AlBiO₃ in No. 99 was studied in CAM-B3LYP, where its calculated E_g (direct) equals 6.527 eV.

AlIn₃P₂Sb₂ in No. 25 (at the lattice parameters of In₃AlAs₂Sb₂) was studied in HSE06, where its calculated E_g (direct) equals 0.530 eV.